DFT results

| compound | space group | system | theory | net spin on all the C atoms [electrons] | net spin on all the F atoms [electrons] | net spin on all the O atoms [electrons] | net spin on all the Si atoms [electrons] |
|---|---|---|---|---|---|---|---|
| 4H-SiC | P63mc | O on C's site next to interstitial F, 4H polytype, charge 0, spin 1/2, on the quasi-cubic site of C, about Cs symmetry | PBEsol on HSE06 geometries | 0.27 | 0.02 | 0.01 | 0.70 |